DFT results

Formula  Space group  System  Theory  Remark  Result
Zr₄IrPt₃Au₄  Amm2, No. 38  -  LDA  -  volume 17.2 Å³/atom
MgZn₅O₆  C2, No. 5  -  HSE06  -  calculated least direct gap 2.80 eV; density 5.20 g/cm³
CaPbV2O8  Cc  -  r²SCAN+U  -  calculated least direct gap 1.67 eV
perovskite NdLuO₃  -  -  r²SCAN  -  formation energy -3.73 eV/atom
(0001) LiBC surface  P6₃/mmc, No. 194  -  r²SCAN+rVV10  may be polar  surface energy 2.25 J/m2
CsLa₃SnTe₃  Pm3̄m, No. 221  -  r²SCAN+rVV10  -  volume 37.7 Å³/atom
HgZn₃₆Mn₂PtTe₄₀  Pm, No. 6  -  r²SCAN+rVV10  the magnetic order is undecided  largest atomic moment 4.34 μB; magnetisation 0.04 T; size of the spin polarisation at Fermi level 51 %; lead of parallel spins over the best other order -1 meV per magnetic atom
Sc₂TaC₂Br  P6₃/mmc, No. 194  -  r²SCAN  -  shear modulus 88 GPa; Young's modulus 217 GPa
MnIr4  P21/c  (001) surface  RPBE  -  adsorption energy of H by RPBE -0.21 eV; adsorption energy of CO by RPBE -1.63 eV; adsorption energy of H less that of CO by RPBE 1.42 eV
TlBi7Sc8(BO3)16  R-3  -  r²SCANh  -  calculated band gap with spin-orbit coupling 3.42 eV; density 5.47 g/cm³; energy above competing phases 1 meV/atom
PtSbI  Pmmn, No. 59  -  r²SCAN+D3  -  bulk modulus 31 GPa
GdSi₆₂N  R3m, No. 160  -  r²SCAN  -  density 2.47 g/cm³; energy above competing phases 80 meV/atom; cohesive energy 4.64 eV/atom
Hf₄TlGaPbN₂  P3m1, No. 156  -  r²SCAN  -  formation energy -0.88 eV/atom
Rb₄Hf₂B₇N₇F₁₂  P3, No. 143  -  r²SCAN+rVV10  no self-trapped carrier was found  hole self-trapping energy 0.00 eV
Rb₂Zn₃Sn₂S₈  C2, No. 5  -  derived from HSE06, and from the study of doping limits (r²SCAN, against HSE06's band edges)  -  span between the two doping limits 0.57 eV
LiW₃O₉F  Cc, No. 9  -  r²SCAN  -  net magnetic moment 0.00 μB/atom